r2SCAN gives the (001) surface of ReN3 (space group Pmmn) a work function of 6.5 eV. r2SCAN+D4 gives a (10-10) slab of LiZrTe2 (space group P-3m1, trigonal) a work function of 4.4 eV. r2SCAN predicts that a (011) slab of Be6B2S (space group Immm, orthorhombic) has a work function of 4.4 eV. r2SCAN gives the (210) surface of Rh2As (space group Fm-3m) a work function of 4.8 eV. r2SCAN gives a (20-21) slab of ReOs3 (space group P6_3/mmc, hexagonal) a work function of 5.2 eV.